NH adsorbed on a bare anatase TiO<sub>2</sub>(101) slab, undissociated, 0.86 molecules/nm²
functional: rev-vdW-DF2//r2SCAN+rVV10
remark: not checked against measurements; a bond of the surface opens
binding energy to the surface (negative if bound): -2.08 eV

CH<sub>3</sub>CH<sub>2</sub>OH on Ru(0001)
functional: RPBE//rev-vdW-DF2
remark: the same calculation in rev-vdW-DF2 missed its lab check
ΔE<sub>ads</sub> (negative for stable adsorption): -0.03 eV
energy of formation from CH<sub>4</sub>(g), H<sub>2</sub>O(g) and H<sub>2</sub>(g): 1.90 eV

2-dimethylaminoethanol adsorbed on hydroxylated α-Al2O3(0001), with 15.3 bridging OH per nm², coverage 0.73 per nm², intact
functional: HSE06-D3//r2SCAN+rVV10
remark: not checked against measurements
binding energy to the surface (negative if bound): -1.06 eV

MoF6 adsorbed on amorphous SiO2 with 2.1 OSiMe3 and 2.1 OH per nm², coverage 0.69 per nm², intact
functional: RPBE-D3//r2SCAN+rVV10
remark: not checked against measurements; distant slab atoms move, so it may depend on the cell's size; one small patch, and a learned potential made the glass; the surface is metastable, as it has a lower form; at best metastable, as a reacted form is lower in r2SCAN+rVV10
binding energy to the surface (negative if bound): 0.13 eV

Hf(NMe2)4 adsorbed on bare GaAs(110), undissociated, 0.74 molecules/nm²
functional: ωB97M-V//r2SCAN+rVV10
remark: the same calculation in r2SCAN+rVV10 missed its lab check
binding energy to the surface (negative if bound): -2.22 eV

HCOOH adsorbed on Si(111), with one CH3 on each top Si atom, coverage 0.87 per nm², intact
functional: RPBE-D3//r2SCAN+rVV10
remark: not checked against measurements
binding energy to the surface (negative if bound): -0.20 eV

Mo(CH2CHCH2)Cp(CO)2 adsorbed on Mo(110)
functional: r2SCAN+rVV10//rev-vdW-DF2
remark: the same calculation in rev-vdW-DF2 missed its lab check
ΔE<sub>ads</sub> (negative for stable adsorption): -5.74 eV
E<sub>f</sub> (vs. Mo(s), CH<sub>4</sub>(g), H<sub>2</sub>O(g), H<sub>2</sub>(g)): 8.36 eV

AlMe3 adsorbed on β-Si3N4(0001) with 6.0 F and 6.0 NH per nm², undissociated, 0.67 molecules/nm²
functional: RPA+rSE@PBEsol//r2SCAN+rVV10
remark: not checked against measurements; counts from the monomer, though the vapour can be largely dimers; at best metastable, as a reacted form is lower in r2SCAN+rVV10
binding energy to the surface (negative if bound): -0.66 eV

Al(CH3CH(CH2)CH3)3 adsorbed on Al/Ni-terminated NiAl(110) precovered with 3.0 (Cp) per nm², simulation cell of 1.64 nm² in the surface plane
functional: r2SCAN+rVV10//rev-vdW-DF2
remark: the same calculation in rev-vdW-DF2 missed its lab check on clean surfaces; it may split as it lands
ΔE<sub>ads</sub> (negative for stable adsorption): -1.15 eV

SiF<sub>4</sub>(ads) on a-HfO<sub>2</sub>, OH site density 6.7 /nm², undissociated, 0.84 molecules/nm²
functional: rev-vdW-DF2//r2SCAN+rVV10
remark: not checked against measurements; one small patch, and a learned potential made the glass
binding energy to the surface (negative if bound): -1.21 eV

SiMe3(OEt) adsorbed on hydroxylated monoclinic ZrO2(-111), with 4.5 bridging OH per nm², coverage 0.75 per nm², intact
functional: HSE06-D3//r2SCAN+rVV10
remark: not checked against measurements; a bond of the surface opens
binding energy to the surface (negative if bound): -1.12 eV

SiMe3(OEt) adsorbed on bare Cu(111), undissociated, 0.67 molecules/nm²
functional: rev-vdW-DF2
remark: the same calculation in r2SCAN+rVV10 missed its lab check
binding energy to the surface (negative if bound): -0.60 eV

RhCl(CO)2 adsorbed on Rh(111) precovered with 6.0 O per nm², 1.01 nm² cell
functional: rev-vdW-DF2
remark: this method missed its lab check on clean surfaces
ΔE<sub>ads</sub> (negative for stable adsorption): -2.50 eV
ΔE<sub>ads</sub> relative to the clean surface (positive = weaker adsorption): 1.07 eV